Calculated properties

compound, space group, system, theory, remark, result
SiC, F-43m, "S on Si's site at the antiphase boundary on (110), after sliding sideways from the ideal structure, charge 0", r²SCAN, not checked against measurements, segregation energy at the site closest to the fault plane (negative = bound) -1.891 eV
"H adsorbed on clean Si(111)-2×2 (adatom and rest-atom structure), 7.8 atoms/nm²", -, "removal of one surface atom as SiH2(g), 1.53 nm² cell", RPBE//r2SCAN+rVV10, "not checked against measurements; a rebuilt layer, which a real surface needn't reach; an upper bound", "lowest-energy removal cost among the sites examined, any ligands taken off the surface 4.04 eV"
free-standing (01-11) film of 6 cation layers cut from hexagonal (P-3m1) La2O3, -, "indexed on a 3.9 × 3.9 × 6.1 Å cell, bare", r2SCAN+rVV10, not checked against measurements; the k-mesh can miss a band edge, ionization energy averaged over both surfaces 5.06 eV; EA (average of both surfaces) 1.18 eV; calculated bandgap (counting any surface states) 3.88 eV
β-silicon nitride, "P63/m, No. 176", "O-on-N substitution (O_N), 2c (on the threefold axis) N site, charge -1, no free-carrier scattering, 1e20 defects/cm³, averaged over directions", r2SCAN + T-matrix and Boltzmann transport, this method missed its lab check on dopants that give free carriers; the defect's scattering is probably a little low; this method makes the pure crystal's conductivity far too high, phonon thermal conductivity at 300 K with mean free paths limited to 20 nm by boundary scattering 17.8 W/mK; phonon thermal conductivity at 300 K with mean free paths limited to 100 nm by boundary scattering 36.2 W/mK; phonon thermal conductivity at 300 K with mean free paths limited to 1000 nm by boundary scattering 71.5 W/mK
cubic aluminum antimonide, -, In-on-Al substitution (In_Al), r2SCAN+rVV10, -, "Q_Bader(In), q = 0 0.52 e"
an isolated pair of neutral Rb and Sr atoms, -, "lowest electronic state found, relative to the separate atoms", scalar-relativistic ωB97M-V, not checked against measurements, E_int at R = 2.2 Å 5.371 eV; E_int at R = 2.4 Å 3.467 eV; E_int at R = 2.6 Å 2.410 eV; E_int at R = 2.8 Å 1.772 eV; E_int at R = 3 Å 1.212 eV; E_int at R = 3.25 Å 0.691 eV
clean (001) surface of C54-TiSi2, -, "MoO2Cl2 adsorbed on a full inhibitor layer of butanethiol (bound by BuSH → C4H9S* + H*; 5.1 per nm²), less one molecule per cell,, 1.57 nm² cell", r2SCAN+rVV10, the slab has a lower form, "shortest distance from the molecule's Mo to an inhibitor's S 2.57 angstrom; minimum O(molecule)–Ti(surface) distance 2.04 angstrom; minimum O(molecule)–Si(surface) distance 1.64 angstrom; vertical position of the precursor's Mo atom relative to the topmost non-hydrogen atom of the unperturbed layer, positive above -3.7 angstrom; total Bader charge of the adsorbed molecule -1.44 e"
gas-phase reaction WF6 + SiF(OH)(OSiH3)2 → W(OSiF(OSiH3)2)F5 + HF, -, second reactant: a molecular model of a silanol beside a fluoride; surface modeled: silica, ωB97X-D3(BJ), -, length of the reacting W–F bond in the first reactant 1.84 angstrom; Mayer bond order of the first reactant's reacting tungsten–fluorine bond 1.09; first reactant's Hirshfeld charge on tungsten 0.99 e; R_H–O (reacting bond in reactant 2) 0.96 angstrom; BO_Mayer(H–O) of the reacting bond in reactant 2 0.93